Formula, Symmetry, Case, Method, Remark, Result
C6H4N2S4, P2_1/c, -, HSE06+D3(BJ), -, calculated lowest direct bandgap 0.541 eV
In4PAs2Sb, I-4, -, DFT (r2SCAN), -, formation energy from the elements -0.33 eV atom⁻¹
NbTa2Ge2Si4, Fmm2, -, vdW-DF3-opt1, -, mean atomic volume 15.2 Å³ per atom
tantalum titanium silicide TaTiSi, P4/nmm, -, MACE-MPA-0 (machine-learned potential), -, mean atomic volume 16.6 Å³ per atom
C10H6S2, P-1, at 1.5 GPa, rVV10, -, calculated lowest direct bandgap 2.171 eV
lutetium gallium aluminum phosphide LuGa2Al4P7, Imm2, at 1 GPa, DFT (PBEsol), -, hole effective mass m_h* harmonically averaged over directions 0.490 mₑ
ZrTa2C, Cmmm, -, HSE03, -, density of states N(E) averaged over approximately E_F ± 0.2 eV 0.488 states/eV per atom; average Fermi velocity 4.285 10⁵ m/s
Ge2BiSe3, C2/m, -, DFT (LDA), doubtful: it includes the strain energy of another functional's geometry, formation energy from the elements -0.11 eV atom⁻¹
Pb6SSe2Te3, C2/m, -, DFT (r2SCAN), -, formation energy from the elements -0.58 eV atom⁻¹
Hf-Ni-Au compound HfNi4Au, F-43m, -, hybrid DFT (HSE06), -, calculated band gap 0.00 eV
PoCl2, P4/mmm, initial structure: P4/mmm, PBEsol+SOC, -, formation energy from the elements -0.47 eV atom⁻¹
Ga2AlAs2Bi, P3m1, same cell size and shape as Ga2AlAs2Sb, PET-OMAD-S (machine-learned potential), -, bulk modulus B 62 GPa
tantalum titanium nitride TaTiN, P4/nmm, -, DFT (PBEsol), -, mean atomic volume 12.3 Å³ per atom
zirconium titanium sulfide ZrTi4S10, P-3m1, -, r2SCAN+D3(BJ), -, Hill shear modulus 30.19 GPa; Young's modulus E in the Hill approximation 73.06 GPa; second-order elastic constant C11 152.7 GPa; second-order elastic constant C12 30.84 GPa; second-order elastic constant C13 9.58 GPa
BeZnSeTe, Pmm2, "-3% biaxial strain in the (010) plane, other dimensions held", DFT (r2SCAN), -, nearest-neighbor distance averaged over all atoms 2.334 Å; d_min(Te–first shell) 2.404 Å; distance from Te to its farthest first-shell neighbor 2.543 Å
KB2AsO6, R-3, -, SevenNet-0 (machine-learned potential), -, formation energy from the elements -1.95 eV atom⁻¹